TaN [P-6m2], suspended (0001)-oriented film, 1.3 nm in thickness,, 9-atomic-layer slab, Ta termination on both surfaces, ordered H overlayer adsorbed on the upper one at a coverage of 6.7 atoms/nm², 300 K, current ∥ [11-20]
functional: PBEsol + non-self-consistent spin-orbit coupling on rescaled r2SCAN geometries
remark: not checked against measurements; a slightly lower magnetic state may exist
ballistic conductance divided by width (Gb/W): 5.00 G₀/nm
G_ballistic/A: 0.300 ×10¹⁵ S/m²
ratio of ballistic conductance per cross-sectional area to that of the bulk: 15.8
electrical conductivity normalized to the bulk value for the same constant relaxation time: 14.4

IrSi [Pnma], suspended (101)-oriented film, 0.83 nm in thickness,, 12-atomic-layer slab, both surfaces Ir-terminated, unrelaxed spacing of 0.21 Å to the subsurface Si layer, T = 300 K, transport along [010]
functional: PBEsol on rescaled r2SCAN geometries
remark: not checked against measurements; functionals differ widely on its moments
width-normalised ballistic conductance for a chemical potential shift of -0.2 eV: 6.26 G₀/nm
width-normalised ballistic conductance for a chemical potential shift of -0.1 eV: 7.35 G₀/nm
width-normalised ballistic conductance for a chemical potential shift of +0.1 eV: 8.10 G₀/nm
width-normalised ballistic conductance for a chemical potential shift of +0.2 eV: 8.34 G₀/nm

Pt2Si [I4/mmm], suspended (112)-oriented film, 0.41 nm in thickness,, 2-layer slab at 300 K, current in the [11-1] direction
functional: PBEsol + non-self-consistent spin-orbit coupling on rescaled r2SCAN geometries
remark: not checked against measurements
ballistic conductance divided by width (Gb/W): 3.77 G₀/nm
G_ballistic/A: 0.721 ×10¹⁵ S/m²
ratio of ballistic conductance per cross-sectional area to that of the bulk: 0.952
electrical conductivity normalized to the bulk value for the same constant relaxation time: 0.597

RhSi [Pnma], suspended (010)-oriented film, 0.93 nm in thickness,, 6-layer slab at 300 K, current in the [100] direction
functional: RPBE on rescaled r2SCAN geometries
remark: not checked against measurements
width-normalised ballistic conductance for a chemical potential shift of -0.2 eV: 2.67 G₀/nm
width-normalised ballistic conductance for a chemical potential shift of -0.1 eV: 2.70 G₀/nm
width-normalised ballistic conductance for a chemical potential shift of +0.1 eV: 3.23 G₀/nm
width-normalised ballistic conductance for a chemical potential shift of +0.2 eV: 3.63 G₀/nm

Cu2Al3 [P-3m1], suspended (10-10)-oriented film, 0.78 nm in thickness,, 7 atomic layers, Al-terminated on both sides, T = 300 K, transport along [0001]
functional: r2SCAN
remark: not checked against measurements
ballistic conductance divided by width (Gb/W): 5.09 G₀/nm
G_ballistic/A: 0.505 ×10¹⁵ S/m²
ratio of ballistic conductance per cross-sectional area to that of the bulk: 0.950
electrical conductivity normalized to the bulk value for the same constant relaxation time: 0.615

AuAl2 [Fm-3m], suspended (111)-oriented film, 0.69 nm in thickness,, 6-atomic-layer slab, both surfaces Al-terminated, unrelaxed spacing of 0.87 Å to the subsurface Au layer, T = 300 K, transport along [10-1]
functional: RPBE on rescaled r2SCAN geometries
remark: not checked against measurements
width-normalised ballistic conductance for a chemical potential shift of -0.2 eV: 6.83 G₀/nm
width-normalised ballistic conductance for a chemical potential shift of -0.1 eV: 6.00 G₀/nm
width-normalised ballistic conductance for a chemical potential shift of +0.1 eV: 7.67 G₀/nm
width-normalised ballistic conductance for a chemical potential shift of +0.2 eV: 6.65 G₀/nm

Co [Fm-3m], suspended (110)-oriented film, 1.1 nm in thickness,, 9-layer slab at 300 K, current in the [1-10] direction
functional: PBEsol
remark: not checked against measurements; a lower magnetic state may have been missed
width-normalised ballistic conductance for a chemical potential shift of -0.2 eV: 19.3 G₀/nm
width-normalised ballistic conductance for a chemical potential shift of -0.1 eV: 19.8 G₀/nm
width-normalised ballistic conductance for a chemical potential shift of +0.1 eV: 20.2 G₀/nm
width-normalised ballistic conductance for a chemical potential shift of +0.2 eV: 20.3 G₀/nm

OsSi [Pm-3m], suspended (111)-oriented film, 1.78 nm in thickness,, 21 atomic layers, Si-terminated on both sides, T = 300 K, transport along [1-21]
functional: PBEsol + non-self-consistent spin-orbit coupling on rescaled r2SCAN geometries
remark: not checked against measurements
ballistic conductance divided by width (Gb/W): 9.23 G₀/nm
G_ballistic/A: 0.401 ×10¹⁵ S/m²
ratio of ballistic conductance per cross-sectional area to that of the bulk: 1.17
electrical conductivity normalized to the bulk value for the same constant relaxation time: 0.693

HfN [Fm-3m], suspended (111)-oriented film, 0.39 nm in thickness,, 3 atomic layers, Hf-terminated on both sides, T = 300 K, transport along [10-1]
functional: RPBE on rescaled r2SCAN geometries
remark: not checked against measurements
width-normalised ballistic conductance for a chemical potential shift of -0.2 eV: 7.37 G₀/nm
width-normalised ballistic conductance for a chemical potential shift of -0.1 eV: 6.43 G₀/nm
width-normalised ballistic conductance for a chemical potential shift of +0.1 eV: 5.20 G₀/nm
width-normalised ballistic conductance for a chemical potential shift of +0.2 eV: 5.59 G₀/nm

NbSi2 [P6222], free-standing 2.2 nm thick (0001) film, 10 atomic layers, 300 K, current along [11-20]
functional: PBEsol on rescaled r2SCAN geometries
remark: not checked against measurements
ballistic conductance divided by width (Gb/W): 10.3 G₀/nm
G_ballistic/A: 0.365 ×10¹⁵ S/m²
ratio of ballistic conductance per cross-sectional area to that of the bulk: 1.01
electrical conductivity normalized to the bulk value for the same constant relaxation time: 0.697

HfSi2 [Cmcm], suspended (010)-oriented film, 1.7 nm in thickness,, 11-atomic-layer slab, both surfaces Si-terminated, unrelaxed spacing of 2.10 Å to the subsurface Hf layer, T = 300 K, transport along [100]
functional: RPBE on rescaled r2SCAN geometries
remark: not checked against measurements
ballistic conductance divided by width (Gb/W): 12.4 G₀/nm
G_ballistic/A: 0.559 ×10¹⁵ S/m²
ratio of ballistic conductance per cross-sectional area to that of the bulk: 1.47
electrical conductivity normalized to the bulk value for the same constant relaxation time: 1.33

Al3Zr [I4/mmm], suspended (110)-oriented film, 0.42 nm in thickness,, D0_23, 3-layer slab, both surfaces Al-terminated, T = 300 K, transport along [1-1-1]
functional: PBEsol on rescaled r2SCAN geometries
remark: not checked against measurements; partly reconstructed from the ideal cut; very sensitive to the Fermi level
ballistic conductance divided by width (Gb/W): 1.52 G₀/nm
G_ballistic/A: 0.278 ×10¹⁵ S/m²
ratio of ballistic conductance per cross-sectional area to that of the bulk: 0.882
electrical conductivity normalized to the bulk value for the same constant relaxation time: 0.525